First-principles data

Q: What does DFT (r2SCAN) give for Na<sub>2</sub>TlAgF<sub>6</sub> (space group #146)?
A: The density is 5.25 g/cm³, the ΔE vs. competing phases is 22 meV per atom and the atomisation energy per atom is 3.47 eV/atom.

Task: estimate the DFT (PBEsol) result for YPd<sub>2</sub>Be<sub>3</sub> (space group #166).
Answer: density 6.16 g/cm³ and N(E<sub>F</sub>) 0.36 per eV per atom

Q: What does DFT (r2SCAN) give for FrLaO2 (space group R-3m)?
A: The density is 7.46 g/cm³ and the ΔE vs. competing phases is -29 meV per atom.

Task: estimate the r²SCAN+rVV10 result for Hf<sub>2</sub>GeTeSe (space group #160).
Answer: density 8.72 g/cm³, ΔE vs. competing phases 35 meV per atom, atomisation energy per atom 5.55 eV/atom and N(E<sub>F</sub>) 0.23 per eV per atom